DFT results

compound; symmetry; method; total magnetic moment per atom [μB/atom]
orthorhombic Na₂TlBi; Pmmn; r²SCAN; 0.0
cubic Rh₄Hg₃Sn; Im3̄m; r²SCAN; 0.0